An Al–F defect pair (Al_Hf–F_O) in HfO2 in Pca21, orthorhombic (charge +1, spin 1/2, on the O site with 3 Hf at a mean 2.10 Å, about C1 symmetry, nucleus: O with 1 Al at 1.98 Å, 2 Hf at 2.08 to 2.25 Å and 1 O at 2.26 Å, 2.26 Å from the atom with the most spin) was studied in HSE06 (remark: a lower, rearranged state exists; the electron may be partly the host's own), where its ¹⁷O principal hyperfine coupling constant (smallest in magnitude) equals -8.63 MHz, its ¹⁷O HFC principal value Aii (second largest in magnitude) equals -9.56 MHz, its largest-magnitude principal value of the ¹⁷O hyperfine tensor equals -150 MHz and its core-polarization contribution to the ¹⁷O isotropic hyperfine coupling constant equals 39.9 MHz.